Computed values

When ScAlB4 (Pmmm) is calculated with HSE06 hybrid DFT (remark: doubtful: it includes the strain energy of another functional's geometry), the energy of mixing from ScB2 and AlB2 in the P6/mmm structure is -6.424 meV/atom.